Task: estimate the HSE06 (partly with r²SCAN force constants) + T-matrix and Boltzmann transport result for a La-for-Si substitution (La_Si) in 3C-SiC [No. 216] (neutral, 1 unpaired electron, 1e20 defects/cm³, 300 K, relaxation-time approximation) (remark: the same calculation in r2SCAN missed its lab check; leaves out scattering by the defect's spin or reorientation; may not be converged in the phonon mesh; from a small supercell, whose images affect the defect strongly).
Answer: frequency below which phonons carry 50% of the heat 6.5 THz and phonon mean free path at 50% cumulative thermal conductivity 86 nm